Q: What does DD-PBE0 on HSE06 geometries give for interstitial Ta in monoclinic HfO2 (space group P21/c) (charge 0, spin 1/2, about C1 symmetry, nucleus: Hf with 7 O at 2.02 to 2.23 Å, 3.35 Å from the atom with the most spin) (remark: hardly checked against measurements for such a metal; the orbital term is left out, and may be large; the isotropic part lacks core polarization)?
A: The ¹⁷⁷Hf Fermi contact hyperfine interaction is 8.08 MHz and the b(¹⁷⁷Hf) in A∥ = a + 2b is 0.20 MHz.